Q: What does PET-OMat-S (machine-learned potential) give for Ti<sub>2</sub>Nb<sub>2</sub>CoRu<sub>3</sub> (space group #69) ((100)-plane biaxial strain: -1.5%)?
A: The E<sub>strain</sub> is 5.480 meV/atom and the average in-plane stress (σ<sub>xx</sub> + σ<sub>yy</sub>)/2 (tensile > 0) is -3.769 GPa.

Task: estimate the PET-OMAD-S (machine-learned potential) result for Sn2PbSi (space group Pmm2) (+2.25% uniaxial strain along [010], other dimensions held).
Answer: E<sub>strain</sub> 3.409 meV/atom and uniaxial stress (tension positive) 1.483 GPa